{"compound": "bare W(110)", "system": "surface W atom (bonded to 10 W, and to 2 C and Ru of the adsorbate; 0.1 Å above the adsorbate-free surface's top heavy atom) beside intact adsorbed (2,4-dimethylpentadienyl)(ethylcyclopentadienyl)ruthenium, coverage 0.88 per nm²", "method": "PBEsol ΔSCF on r²SCAN+rVV10 geometries", "remark": "its lab check passed, but had no case like this; partly dissociated, with a bond stretched by over 18%", "W 4f7/2 core-electron binding energy (CEBE) from EF on a scale anchored to one measured line [eV]": 31.36, "W 4f7/2 core-level shift with respect to the substrate line [eV]": -0.03}